According to PBEsol on r2SCAN geometries, In_Ni substitutional defect in amorphous Ni50Zr50 (avg. over sites) (remark: the same calculation in r2SCAN missed its lab check; a learned potential made the glass; only 1 site gave a value; sites were chosen for an easy hop of the host's atom) has an activation energy of the vacancy hop relative to that of Ni itself (difference in barriers minus vacancy binding) of -0.41 eV.

At the PBEsol on r2SCAN geometries level, Ge on Ni's site in amorphous Ni60Nb40 (mean over sites) (remark: the same calculation in r2SCAN missed its lab check; a learned potential made the glass; only 2 sites gave a value; sites were chosen for an easy hop of the host's atom) shows an activation energy of the vacancy hop relative to that of Ni itself (difference in barriers minus vacancy binding) of -0.36 eV.

According to RPBE on r2SCAN geometries, Re_Ni substitutional defect in amorphous Ni55W45 (avg. over sites) (remark: the same calculation in r2SCAN missed its lab check; a learned potential made the glass; only 1 site gave a value; sites were chosen for an easy hop of the host's atom) has an activation energy of the vacancy hop relative to that of Ni itself (difference in barriers minus vacancy binding) of 0.09 eV.

At the PBEsol on r2SCAN geometries level, Ga on Ni's site in amorphous Ni50Zr50 (mean over sites) (remark: the same calculation in r2SCAN missed its lab check; a learned potential made the glass; only 2 sites gave a value; sites were chosen for an easy hop of the host's atom) shows an activation energy of the vacancy hop relative to that of Ni itself (difference in barriers minus vacancy binding) of -0.07 eV.

At the DFT (r2SCAN) level, Pt_Ni substitutional defect in amorphous Ni50Zr50 (avg. over sites) (remark: this method missed its lab check; a learned potential made the glass; only 2 sites gave a value; sites were chosen for an easy hop of the host's atom) shows an activation energy of the vacancy hop relative to that of Ni itself (difference in barriers minus vacancy binding) of -0.18 eV.

According to DFT (r2SCAN), Sb on Ni's site in amorphous Ni60Nb40 (mean over sites) (remark: this method missed its lab check; a learned potential made the glass; only 2 sites gave a value; sites were chosen for an easy hop of the host's atom) has an activation energy of the vacancy hop relative to that of Ni itself (difference in barriers minus vacancy binding) of -0.63 eV.